Simulation summary

C2H2N2S (Pnma) by rVV10 → lowest optical phonon frequency at Γ (imaginary shown as negative) 25.80 1/cm
LuAu2 (P6/mmm), under uniaxial strain of +3.6% in the [0001] direction by PBEsol → lowest optical phonon frequency at Γ (imaginary shown as negative) 43.59 1/cm
Cu3NO3Se (R3c) by MACE-MPA-0 (machine-learned potential) → lowest optical phonon frequency at Γ (imaginary shown as negative) 22.04 1/cm
PtNiSi (P4/nmm) by PBEsol → lowest optical phonon frequency at Γ (imaginary shown as negative) 97.91 1/cm
SrCd4Ge3 (P4/mmm) by MACE-MPA-0 (machine-learned potential) → lowest optical phonon frequency at Γ (imaginary shown as negative) 25.65 1/cm
Sr2Au2Bi (Immm) by MACE-MPA-0 (machine-learned potential) (remark: doubtful: it relaxed to a cell whose proportions differ from the given one's by over 8%) → lowest optical phonon frequency at Γ (imaginary shown as negative) 44.51 1/cm
ZrNbTi2Si4 (Pmmm) by PET-OMat-S (machine-learned potential) → lowest optical phonon frequency at Γ (imaginary shown as negative) -86.67 1/cm
K2CdH4 (I4/mmm), fixed K2MgH4 cell by PBEsol → lowest optical phonon frequency at Γ (imaginary shown as negative) 115.2 1/cm, average ε∞ 4.694, direction-averaged n(0) 2.167, birefringence (ne − no) -0.181
Cs2NiIClBr2 (Pm) by PET-OMat-S (machine-learned potential) → lowest optical phonon frequency at Γ (imaginary shown as negative) 40.04 1/cm
TiCoGeSi (Pmn21) by MACE-MPA-0 (machine-learned potential) → lowest optical phonon frequency at Γ (imaginary shown as negative) -63.84 1/cm
Fe5SnAl4 (P4/mmm) by SevenNet-l3i5 (machine-learned potential) → lowest optical phonon frequency at Γ (imaginary shown as negative) 73.50 1/cm
SrNi3O4 (Pm-3n) by CHGNet 0.3.0 (machine-learned potential) → lowest optical phonon frequency at Γ (imaginary shown as negative) 121.9 1/cm
Hf2RhPd3 (P4mm) by PET-MAD-S 1.6 (machine-learned potential) → lowest optical phonon frequency at Γ (imaginary shown as negative) 74.21 1/cm
MgCdHgSe3 (C2221) by PET-MAD-S 1.6+D3(BJ) (machine-learned potential) → lowest optical phonon frequency at Γ (imaginary shown as negative) 15.93 1/cm
rock-salt TaC (Fm-3m), +1.6% biaxial strain in the (001) plane, other dimensions held by MACE-MPA-0 (machine-learned potential) → lowest optical phonon frequency at Γ (imaginary shown as negative) 384.8 1/cm
In3Ga2N2As3 (Cm) by MACE-MPA-0 (machine-learned potential) → lowest optical phonon frequency at Γ (imaginary shown as negative) 50.21 1/cm